First-principles data

La2ScPd4Sb3 in P-4m2, Ag substituting for Pd (site 2 of 3), 12.5% Ag | MGGAC | density of states within about 0.4 eV of the Fermi level: 0.459 states/eV per atom